Manganese substituting for zinc in stannite copper zinc germanium selenide (1 out of 4) was studied in MS0, where its cell spin magnetic moment equals 4.975 Bohr magnetons and its largest atomic spin magnetic moment equals 4.362 Bohr magnetons.

Nitrogen substituting for oxygen (5-fold site) in orthorhombic potassium niobate (1 out of 24) was studied in DFT (PBEsol), where its cell spin magnetic moment equals 1 Bohr magnetons and its largest atomic spin magnetic moment equals 0.545 Bohr magnetons.

Strontium substituting for niobium in fergusonite yttrium niobate (space group C2/c) (1 out of 4) was studied in r²SCAN+rVV10, where its cell spin magnetic moment equals 3 Bohr magnetons and its largest atomic spin magnetic moment equals 0.577 Bohr magnetons.

Neutral copper in an interstitial position in Sr2MgS3 (space group P-3m1) (24-site supercell) was studied in r²SCAN+rVV10 (remark: doubtful), where its cell spin magnetic moment equals 0.111 Bohr magnetons and its largest atomic spin magnetic moment equals 0.006 Bohr magnetons.

Within hybrid DFT (HSE06), titanium substituting for uranium in USbS (space group P4/nmm) (1 out of 8) is found to have a cell spin magnetic moment of 20.51 Bohr magnetons and a largest atomic spin magnetic moment of 2.439 Bohr magnetons.

Antimony substituting for germanium in Li2PbGeCl6 (space group R3) (1 out of 4) was studied in DFT-LDA, where its cell spin magnetic moment equals 0.998 Bohr magnetons and its largest atomic spin magnetic moment equals 0.294 Bohr magnetons.

The neutral carbon vacancy in Y2CI2 (space group R-3m) (35-site supercell) was studied in DFT (r2SCAN) (remark: doubtful), where its cell spin magnetic moment equals 0.253 Bohr magnetons and its largest atomic spin magnetic moment equals 0.010 Bohr magnetons.

Within r²SCAN+D3(BJ), tin substituting for antimony (site 1 of 4) in a sheet of ordered Sb2Se1.5Te1.5 (12.5% Sn doping) (remark: doubtful: the moment doesn't fit the electron count, so bands are partly filled on this k-mesh) is found to have a cell spin magnetic moment of 0.778 Bohr magnetons and a largest atomic spin magnetic moment of 0.129 Bohr magnetons.

Rh substituting for Ge in alpha-cristobalite GeO2 (space group P41212) (1 in 8) was studied in r²SCAN+rVV10, where its cell spin magnetic moment equals 1 Bohr magnetons and its largest atomic spin magnetic moment equals 0.659 Bohr magnetons.

Within DFT (r2SCAN), bismuth substituting for zirconium (site 1 of 2) in Zr2TiSiO8 (space group Cmm2) (1 out of 8) is found to have a cell spin magnetic moment of 1 Bohr magnetons and a largest atomic spin magnetic moment of 0.155 Bohr magnetons.

Within DFT (r2SCAN), neutral niobium on the nickel site in NbCo4Ni (space group F-43m) (24-site supercell) (remark: doubtful) is found to have a cell spin magnetic moment of 25.68 Bohr magnetons.

Within r²SCAN+D3(BJ), Mg8PSe7 (space group Imma) (middle dopant–dopant configuration) is found to have a cell spin magnetic moment of 2 Bohr magnetons and a largest atomic spin magnetic moment of 0.328 Bohr magnetons.